Q: What does HSE06@PBE give for InAl7N8 (P3m1)?
A: The theoretical band gap E$_{g}$ is 2.60 eV.

Task: estimate the DFT-LDA result for AlGaCr$_{6}$ (No. 200) (at the lattice parameters of Mo$_{6}$GaAl) (remark: doubtful).
Answer: electronic DOS in a window of about ±0.2 eV centered on the Fermi energy 0.895 states/eV per atom

Q: What does GGA-PBE give for WTa$_{2}$C$_{3}$ (No. 139)?
A: The ΔH$_{f}$ is -0.36 eV per atom.

Q: What does r2SCAN+D3(BJ) give for WZ aluminum arsenide?
A: The θ$_{D}$ from the mean sound velocity is 400.1 K.
In experiments on AlAs (cubic, F-43m), the Debye temperature is 417 K (300 K).

Task: estimate the GGA-PBE result for NiAl (nickel monoaluminide) (No. 198).
Answer: volumetric mass density 5.745 g/cm3, mean distance to the closest neighbouring atom 2.416 Å, lattice parameter along the a axis 4.627 Å and ⟨d$_{NN}$⟩ (Al site, 7-fold coordination) 2.479 Å
In experiments on NiAl (Pm-3m), the density is 5.86 g/cm³.

Task: estimate the PET-OMat-S (machine-learned potential) result for PbHfO$_{3}$ (lead hafnate) (No. 221) (at the lattice parameters of PbTiO$_{3}$).
Answer: Hill-averaged shear modulus G$_{H}$ 113.4 GPa, polycrystalline Young's modulus (Hill) 300.3 GPa, single-crystal elastic constant C11 551.6 GPa, single-crystal elastic constant C12 151.3 GPa and single-crystal elastic constant C44 76.03 GPa

Q: What does GGA-PBEsol give for Zn$_{4}$S$_{2}$SeTe (No. 25)?
A: The lattice parameter along the a axis is 3.980 Å, the b is 3.981 Å, the c is 11.13 Å, the volumetric mass density is 5.012 g/cm3, the mean distance to the closest neighbouring atom is 2.403 Å and the minimum first-shell distance around Se is 2.439 Å.

Task: estimate the r²SCAN result for Pt$_{5}$La (No. 191) (+1.6% uniaxial strain parallel to [1$\bar{1}$00]).
Answer: elastic strain energy 2.755 meV/atom and σ (uniaxial, tension positive) 2.825 GPa